Formula  Space group  System  Functional  Result
SnTeS₄  P2/m  119Sn Mössbauer resonance  r²SCAN+rVV10  isomer shift at Sn nuclei (CaSnO₃ or SnO₂ standard) 1.11 mm/s; quadrupole splitting (QS) at the Sn site -0.10 mm/s; principal EFG component V_zz at the Sn site 1.22 ×10²¹ V/m²; EFG asymmetry parameter η at the Sn site 0.39
ZnBeSi₂N₄  I-4  -  r2SCAN  energy separation ΔE to the next valence band 0.13 eV